Calculated properties

PBEsol on HSE06 geometries predicts that Rh incorporated on the Ga sublattice in IGZO (P2/m, #10) (Ga and Zn ordered in rows, charge +1, spin 1/2, about Cs symmetry, nucleus: Rh with 5 O at 1.86 to 2.05 Å, part of the defect and with the most spin) (remark: transition-metal guests' couplings missed their lab check; the orbital term is left out, and may be large) has an isotropic ¹⁰³Rh hyperfine coupling a of 27.7 MHz and an axial ¹⁰³Rh hyperfine coupling b (A∥ = a + 2b) of 22.6 MHz.